Calculated properties

* PbBiAsSe5 [P-1]: r2SCAN+rVV10 hole effective mass mh* harmonically averaged over directions 0.737 m_e
* high tridymite (SiO2), strained +2.25% in shear between [11-20] and [0001]: PBEsol+D3 (remark: doubtful) hole effective mass mh* harmonically averaged over directions 1.425 m_e
* ordered Zr0.75Hf0.25O2 [Pmm2], strained +1.5% in shear between [100] and [010]: r²SCAN (remark: doubtful) hole effective mass mh* harmonically averaged over directions 1.591 m_e
* Al4As3Sb [R3m], -2% uniaxial strain along [0001]: PBEsol hole effective mass mh* harmonically averaged over directions 0.256 m_e, strain energy 3.578 meV per atom, uniaxial stress (+ tensile, − compressive) -2.301 GPa
* MnGeO4 [C2/m]: PBEsol+SOC hole effective mass mh* harmonically averaged over directions 2.282 m_e, highest spin moment of any atom 2.782 Bohr magnetons, largest single-atom μ_orb (magnitude) 0.015 Bohr magnetons
* Mg2ZnS2Se [Cmc21]: PBEsol hole effective mass mh* harmonically averaged over directions 0.579 m_e
* orthorhombic KAlO2, +1.6% biaxial (001) strain at constant perpendicular cell length: HSE06 (remark: doubtful) hole effective mass mh* harmonically averaged over directions 3.423 m_e
* wurtzite CdS [P6_3mc], +0.5% uniaxial strain parallel to [1-100]: PBEsol hole effective mass mh* harmonically averaged over directions 0.344 m_e, strain energy 0.058 meV per atom, uniaxial stress (+ tensile, − compressive) 0.250 GPa [experiment: unstrained CdS (wurtzite, P63mc): hole mass 0.8 m_e]
* Be3HgS4 [P-43m]: PBEsol+D3(BJ) hole effective mass mh* harmonically averaged over directions 0.561 m_e, polycrystalline shear modulus in the Voigt-Reuss-Hill approximation 38.73 GPa, VRH Young's modulus 101.7 GPa, C11 129.7 GPa, C12 71.00 GPa
* MgScAlTe4 [I-4], uniaxial strain ∥ [110]: +1%, transverse dimensions constant: r²SCAN (remark: doubtful) hole effective mass mh* harmonically averaged over directions 0.980 m_e
* Li6PO5I [F-43m], biaxially strained by +1% in the (001) plane: MS0 (remark: doubtful) hole effective mass mh* harmonically averaged over directions 3.223 m_e
* SiSe2 [Ibam], +0.75% uniaxial strain parallel to [100]: r2SCAN+D3(BJ) (remark: doubtful: it relaxed to a cell whose proportions differ from the given one's by over 8%) hole effective mass mh* harmonically averaged over directions 1.310 m_e, strain energy 0.019 meV per atom, uniaxial stress (+ tensile, − compressive) 0.041 GPa
* β-PbO, biaxially strained by +1.2% in the (100) plane: revTPSS (remark: doubtful) hole effective mass mh* harmonically averaged over directions 2.113 m_e
* CdSnSeTe [P6_3mc]: HLE17 hole effective mass mh* harmonically averaged over directions 0.417 m_e
* ordered Sr1.5Ca1.5As2N [P-62m]: r²SCAN hole effective mass mh* harmonically averaged over directions 0.666 m_e
* CsCa2BiO5 [Immm]: LDA (remark: doubtful) hole effective mass mh* harmonically averaged over directions 1.797 m_e
* Y2Zr2S7 [C2/m]: optB88-vdW hole effective mass mh* harmonically averaged over directions 0.670 m_e
* CCl3F3Ge [C2/m]: r2SCAN+rVV10+SOC (remark: doubtful) hole effective mass mh* harmonically averaged over directions 4.309 m_e
* ordered Mg0.6Hg0.4Se0.2Te0.8 [R3m], biaxially strained by +2% in the (0001) plane: r²SCAN hole effective mass mh* harmonically averaged over directions 0.206 m_e, strain energy 6.032 meV per atom, mean in-plane stress (negative in compression) 1.451 GPa
* Pb4Sn3Te7 [R3m]: vdW-DF-C09 (remark: doubtful) hole effective mass mh* harmonically averaged over directions 0.077 m_e
* CO2 [P4_2/mnm], pressurized to 2 GPa: r2SCAN+D3(BJ) (remark: doubtful) hole effective mass mh* harmonically averaged over directions 2.315 m_e
* C2H6O2S [Cmcm]: rVV10 hole effective mass mh* harmonically averaged over directions 1.977 m_e
* KAsZr2O6 [Amm2], pressurized to 6 GPa: WC hole effective mass mh* harmonically averaged over directions 1.786 m_e
* NaMgSb [P4/nmm], +2% uniaxial strain along [110], other dimensions held: PBEsol hole effective mass mh* harmonically averaged over directions 0.392 m_e, strain energy 1.181 meV per atom, uniaxial stress (+ tensile, − compressive) 0.873 GPa
* CTe2 [Pbcn]: r²SCAN hole effective mass mh* harmonically averaged over directions 0.485 m_e
* CaPb2O5 [C2/c]: GLLB-SC (remark: doubtful) hole effective mass mh* harmonically averaged over directions 1.844 m_e
* rhombohedral UCdO4: revTPSS hole effective mass mh* harmonically averaged over directions 1.357 m_e
* Y2ScAlO6 [C2/m]: PBEsol hole effective mass mh* harmonically averaged over directions 1.028 m_e, polycrystalline shear modulus in the Voigt-Reuss-Hill approximation 76.78 GPa, VRH Young's modulus 201.8 GPa, Voigt-Reuss-Hill Poisson ratio ν_VRH 0.314, speed of sound (longitudinal, polycrystalline) 7.423 km/s
* CuAlSnSe4 [Imma]: HSE06 (remark: doubtful) hole effective mass mh* harmonically averaged over directions 0.523 m_e
* Cd2SSe [P3m1], +1.12% shear strain between [11-20] and [1-100]: PBEsol hole effective mass mh* harmonically averaged over directions 0.242 m_e, strain energy 0.154 meV per atom, shear stress component 0.173 GPa
* Ag2TiS2Te [Cmc2_1]: MS0 hole effective mass mh* harmonically averaged over directions 0.681 m_e
* BaSr2Mg3O6 [C2]: vdW-DF2 hole effective mass mh* harmonically averaged over directions 2.901 m_e